Crystal, Space group, Case, Functional, Remark, Transition level above the valence band top at a hydrostatic volume change of +1.5% (+2/0) [eV]
4H-SiC, P63mc, "H at an interstitial site adjacent to a P dopant on a C site, in its lowest form at each charge", HSE06, the pair may not be bound; it may have changed its form; not checked against measurements, 1.142